DFT results

O4OsRb3 in I4/mmm, #139; DFT (r2SCAN); spin polarization near EF 100 %; maximum spin magnetic moment on a single atom 0.669 μB
AgAl3Cu3 in R3m, #160; hybrid DFT (HSE06); calculated bandgap 0.00 eV
gamma-CMo in P-6m2, #187, +1.8% shear strain between [0001] and [11-20]; DFT (LDA); density of states within about 0.2 eV of the Fermi energy 0.210 states/eV per atom; average band velocity magnitude at EF 5.791 10⁵ m/s; total energy per atom referenced to zero strain 2.905 meV/atom; shear stress component 5.142 GPa
Pb2Cd3SeTe4 in I4mm, on the lattice of Pb2Zn3SeTe4; DFT (r2SCAN); density of states within about 0.2 eV of the Fermi energy 0.160 states/eV per atom
Pd3Si4 in C2/m, #12, +3% biaxial strain in the (100) plane, other dimensions held; SOGGA11; density of states within about 0.2 eV of the Fermi energy 0.370 states/eV per atom
AgPt5Se in P4/mmm, #123; DFT (PBEsol); calculated bandgap 0.00 eV
C17Fe5PtO16 in P-1; rVV10; average volume per atom 14.4 Å³/atom
F4ORe in C2/c, #15; BEEF-vdW; net magnetization 0.17 Bohr magnetons per atom